DFT (r2SCAN) run on Hf2WCr3 [R-3m], neutral Cr-on-Hf antisite, 24-atom cell, from the pure elements (remark: doubtful) finished: formation energy = 1.80 eV
PET-OMat-S (machine-learned potential) run on Ti4TaCo5 [P4/mmm] (remark: without LO-TO splitting) finished: highest zone-center phonon = 303 cm-1
r2SCAN+D4 run on Cd2OSe [Pnma], (100) face, 15.0 Å thick finished: theoretical band gap = 0.31 eV
DFT (r2SCAN) run on AgRa2ReS2O4 [I4/mmm] (remark: doubtful: the cell and its end members may not have kept one structure) finished: energy of mixing from AgRa2ReO6 and AgRa2ReS6 in the Fm-3m structure = 62.55 meV/atom
DFT (PBEsol) run on HfMnIr2 [Fm-3m], (110) face, 6.7 Å thick finished: work function = 4.60 eV
TASK run on gamma titanium aluminide, titanium-site silver, 1 in every 16 substituted finished: density of states within about 0.4 eV of the Fermi level = 0.701 states/eV per atom
r2SCAN+SOC run on TiNb3CN3 [R3m], (11-20) face, 6.2 Å thick finished: density of states within about 0.2 eV of the Fermi level = 0.431 states/eV per atom
BEEF-vdW run on Ti8PbO9 [R3m], dopants on mutually distant sites finished: density of states within about 0.4 eV of the Fermi level = 0.359 states/eV per atom